r2SCAN gives a Ga atom (neighbours O at 1.82, 1.93, 2.00 and 2.15 Å; H at 1.62 Å; nearest metal In at 2.92 Å; 1.62 Å from the defect) at an O vacancy holding one H (charge +1; as H on metal; the missing O was bonded to 2 In, 1 Ga and 1 Zn; nearest metals Ga at 1.8 Å, Zn at 2.1 Å, In at 2.2 Å, In at 2.5 Å and In at 3.4 Å) in amorphous In-Ga-Zn oxide (In:Ga:Zn = 3:2:1) (remark: such values missed their lab check; a learned potential made the glass) a ⁷¹Ga NMR quadrupolar coupling parameter C_Q of -29.4 MHz and an asymmetry parameter of the nuclear quadrupole interaction of 0.17.
r2SCAN predicts that the complex formed by a N-on-P substitution and a S-on-P substitution in zinc-blende InP (charge +1, Cs symmetry, local vibrational mode: the highest of 3, mainly a stretch of In-N) has a harmonic frequency ω of 458 cm⁻¹, an ω_harm (64-site cell, 1 k-point) of 461 cm⁻¹ and a harmonic LVM frequency (defect nitrogen as ¹⁵N instead of ¹⁴N) of 443 cm⁻¹.
CCSD(T) with measured sublimation enthalpies and rev-vdW-DF2's formation energy of the solid gives the reaction Ti(N(CH3)2)3Cp(g) + 2 SiH3Cl(g) → TiSi(s) + 3 CH3NCH2(g) + SiCl2(g) + 5/2 C2H4(g) + 2 H2(g) a heat of reaction at 298 K (ΔH) of 5.12 eV.
DD-PBE0 predicts that H_i defect in amorphous In-Y oxide, cation ratio In:Y = 5:1 (mean across sites) (remark: a learned potential made the glass; not checked against measurements; in r2SCAN it would probably ionise first at some sites) has a lowest barrier for a single H hop between metal atoms, charge state -1 of 0.81 eV.
transition-state theory on rev-vdW-DF2//r2SCAN+rVV10 gives the etch step (*Si)2(*SiBr)SiBr + HF(g) → (*Si)2SiBrF + *SiHBr (HF breaking the Si-Si dimer bond) on dimerized Si(100)-(2×1) with one terminal Si-Br bond per dimer atom (cell area 1.18 nm²) (remark: r2SCAN+rVV10 missed its lab check on barriers) a log10 of the reaction rate per free site in s⁻¹ from the gas phase at 1 Torr and 25 °C of -23.5, a log10 of the reaction rate per free site in s⁻¹ from the gas phase at 1 Torr and 250 °C of -12.2, a log10 of the reaction rate per free site in s⁻¹ from the gas phase at 1 Torr and 600 °C of -6.0 and a log10 k (k in s⁻¹, reaction from the adsorbed state, 25 °C) of -16.3.
RPBE//r2SCAN+rVV10 gives the etch step (*O)3Si(NH2) + HCl(g) → (*O)2SiCl(NH2) + *OH (HCl breaking the Si-O back bond) on α-cristobalite SiO₂(101) with 4.9 × 10¹⁴ NH₂ cm⁻² (cell area 1.63 nm²) (remark: not checked against measurements; a proton is already shared or passed in the adsorbed state; the surface is metastable, as it has a lower form) an energy change on adsorption of the intact reactant (negative if bound) of -0.35 eV.
HISS + one-dimensional multiphonon theory with HSE06 coupling predicts that Li on Zn's site next to interstitial F in InGaZnO4 in P2/m (with its cations ordered, net spin 3 μB at charge +1 and 2 μB at charge 0, in a metastable form at charge 0) (remark: the same atoms are lower as another defect; from an extrapolated curve; such values missed their lab check badly, and real capture can be far faster) has a σp(T = 300 K) for direct multiphonon capture of a hole at a defect of charge 0 of 2.6e-15 cm².
harmonic transition-state theory on r2SCAN+rVV10//rev-vdW-DF2 gives the reaction SiF* + H* → HF* + Si* on Pt(111) (remark: the same calculation in rev-vdW-DF2 missed its lab check on barriers) a 200 °C forward rate constant per site at unit coverages, log10(k/s⁻¹) of -12.9, a 300 °C forward rate constant per site at unit coverages, log10(k/s⁻¹) of -8.4, a 400 °C forward rate constant per site at unit coverages, log10(k/s⁻¹) of -5.2 and a log10 of the reverse rate constant in s⁻¹ at 300 °C, per site at unit coverages of 9.8.
PBEsol on HSE06 geometries predicts that substitutional Pd in C in Fd3̄m (defect charge 0, total spin 1, approximate point group C3v) has a net spin magnetization summed over all C sites of 1.51 electrons and a net spin magnetization summed over all Pd sites of 0.49 electrons.
HSE06 on r2SCAN geometries predicts that an O atom (bonded to 2 In and 1 Ga; 2.38 Å from the defect) at interstitial H (charge -1; as a hydroxyl; nearest metals In at 2.6 Å, In at 2.7 Å, In at 2.7 Å, In at 2.7 Å and In at 2.7 Å) in amorphous In-Ga-Zn oxide (In:Ga:Zn = 4:1:1) (remark: such values missed their lab check; a learned potential made the glass; the structure isn't a minimum in HSE06; it may ionize in a larger cell; metals trap two of the electrons, and in HSE06 such forms are almost never as stable as charge +1) has a ¹⁷O NMR quadrupolar coupling parameter C_Q of 4.98 MHz.
HSE06 ΔSCF on r2SCAN geometries predicts that a vacancy of O next to a vacancy of Sc in cubic Sc2O3 in Ia-3 (charge -3, on the Sc site with 6 O at 2.12 Å, atom: O with 3 Sc at 1.97 to 2.08 Å, 2.4 Å from the defect) (remark: such values missed their lab check) has an O 1s XPS chemical shift relative to the defect-free host of -1.50 eV.
r2SCAN predicts that a Mo-on-Ge substitution in argutite (GeO₂) (spin state with total moment 0 μB for defect charge +2 and 1 μB for defect charge +1) (remark: this method missed its lab check) has a (2+/+) CTL above the VBM of 0.06 eV and a (2+/+) CTL below the CBM of 2.44 eV.